First-principles data

Compound & Space group & System & measured & Theory & Remark & Result \\
\hline
Ta2Nb3N5 & C2 & (100) surface, 5.2 Å film & - & DFT-PBE & - & surface energy 2.98 J m-2 \\
epsilon-SnAg$_{3}$ & Pmmn, no. 59 & - & formation enthalpy -16.8 kJ/mol (298 K) & AM05 & doubtful: it includes the strain energy of another functional's geometry & formation energy -0.05 eV/atom \\
TlLuAsCl & R3m, no. 160 & 2D form, thickness of 2 layers & - & PBEsol+D3(BJ) & doubtful & electron affinity χ 4.12 eV \\
Zn$_{2}$HgSeTe$_{2}$ & Imm2, no. 44 & - & - & HSE06@PBE & - & calculated smallest direct gap 1.069 eV \\
RbKCu2O4 & Amm2 & (010) surface, 11.7 Å film & - & DFT-PBEsol & - & surface energy 0.24 J m-2 \\
Si$_{3}$C & P3m1, no. 156 & neutral interstitial oxygen atom ($\mathrm{O_{i}}$), 36 atoms/cell & - & DFT (LDA) & - & DOS near E$_{F}$ (about ±0.4 eV) 0.206 states/eV per atom \\
HfGeTe4 & Cmc21 & (110) surface, 3.8 Å film & - & DFT-PBE & doubtful: it includes the strain energy of another functional's geometry & surface energy 0.31 J m-2 \\
TiHfGe$_{2}$Si$_{2}$ & F222, no. 22 & (110) slab, 10.9 Å slab & - & DFT-PBEsol & doubtful: it includes the strain energy of another functional's geometry & surface energy 2.10 J m-2 \\
Zr$_{2}$O$_{2}$STe & P2$_{1}$, no. 4 & (100) slab, 5.8 Å slab & - & MACE-MPA-0 (machine-learned potential) & - & surface energy 0.65 J m-2 \\
CoRu & R-3m & (11-20) surface, 9.0 Å film & - & SevenNet-l3i5 (machine-learned potential) & - & surface energy 2.61 J m-2 \\
AlGa$_{2}$As$_{3}$ & Cmc2$_{1}$, no. 36 & (110) slab, 11.8 Å slab & - & DFT (LDA) & - & electron affinity χ 4.09 eV \\
VTiHf$_{2}$O$_{8}$ & Cmm2, no. 35 & - & - & MS2 & - & max. atomic spin moment m$_{s}$ 0.958 Bohr magnetons \\
L12 MnNi3 & Pm-3m & (111) surface, 6.2 Å film & - & PET-OMat-S (machine-learned potential) & - & surface energy 2.06 J m-2 \\
Nb$_{2}$SrBaO$_{6}$ & P4/mmm, no. 123 & neutral oxygen monovacancy (VO) (6-fold site), 30 atoms/cell & - & WC & - & DOS near E$_{F}$ (about ±0.4 eV) 0.293 states/eV per atom \\
NbVO$_{4}$ & P2$_{1}$/c, no. 14 & (010) slab, 4.7 Å slab & - & DFT-PBE & - & max. atomic spin moment m$_{s}$ 1.683 Bohr magnetons \\
ilmenite SnZnO$_{3}$ & - & neutral zinc monovacancy (VZn), 40 atoms/cell & - & DFT-PBE & - & total magnetic moment per cell 2.001 Bohr magnetons; max. atomic spin moment m$_{s}$ 0.157 Bohr magnetons \\